compound & space group & method & remark & result \\
\hline
Y2Cu3Au & Fmmm & r2SCAN & - & Im ε$_{inter}$ at ħω = 3 eV 9.0; Im ε$_{inter}$ at ħω = 5 eV 4.0 \\
MoSc$_{2}$O$_{6}$ & P4$_{2}$/mnm & r2SCAN & - & B/G ratio 2.20; v$_{l}$ 8.42 km s⁻¹; transverse elastic wave velocity v$_{t}$ 4.48 km s⁻¹; v$_{m}$ 5.00 km s⁻¹; Debye characteristic temperature 657 K; minimum lattice thermal conductivity κ$_{min}$ 1.9 W/(m K) \\
Mg4Ag5In & P4/mmm & r2SCAN & - & average QTAIM charge of Mg 1.56 e; average QTAIM charge of Ag -1.29 e; average QTAIM charge of In 0.20 e \\
Sc$_{2}$NaI$_{6}$ & P$\bar{3}$1c & r2SCAN+rVV10 & - & average Bader volume per Na atom 9.9 Å³; average Bader volume per Sc atom 12.0 Å³; average Bader volume per I atom 49.0 Å³ \\
Tl3ErSc2Te6 & C2/m & r2SCAN+rVV10 & - & mean atomic volume 31.9 Å3/atom \\
Ba$_{3}$GeAs$_{4}$ & Pnma & r2SCAN+rVV10 & - & calculated direct band gap 0.90 eV \\
ScZrMnNi3 & R3m & r2SCAN & metallic, and in good metals electrons carry most of the heat & B/G ratio 1.84; v$_{l}$ 5.85 km s⁻¹; transverse elastic wave velocity v$_{t}$ 3.28 km s⁻¹; v$_{m}$ 3.65 km s⁻¹; Debye characteristic temperature 449 K; minimum lattice thermal conductivity κ$_{min}$ 1.2 W/(m K) \\
TiCaSb & P4/nmm & r2SCAN & - & average QTAIM charge of Ca 1.34 e; average QTAIM charge of Ti 0.69 e; average QTAIM charge of Sb -2.04 e \\